DFT results

An O atom (neighbours Ga at 1.80 Å (which has 4 O), Zn at 1.94 Å (4 O), In at 2.12 Å (5 O)) in amorphous InGaZnO4 (cooled at 270 K/ps) (defect-free, quenched sample 2, 1 eV broadening, energy scale calibrated to ZnO's measured peak) was studied in r2SCAN with half a core hole (remark: such values missed their lab check; a learned potential made the glass), where its O K-edge onset energy (σ = 0.25 Mb) equals 531.82 eV, its centroid energy of the O K-edge absorption spectrum between 528 and 548 eV equals 538.99 eV, its position of the 1st of 3 absorption peaks at the O K edge equals 534.6 eV, its position of the 2nd of 3 oxygen K-edge absorption peaks equals 538.2 eV and its E_peak (O K-edge absorption, peak 3 of 3) equals 541.7 eV.